Computed values

r²SCAN with HSE06 band edges run on Ag2InAlO4 (P-3m1), Mg on Al's site, in equilibrium with the phases into which the crystal would decompose (remark: further charges may be stable) finished: formation energy for EF in the middle of the band gap = -0.38 eV
r²SCAN+rVV10 run on BaGa2Se4 (Cccm), (011) surface, ending in 2 Se over BaGa2 finished: displacement of surface selenium atoms away from the middle of the slab = 0.05 Å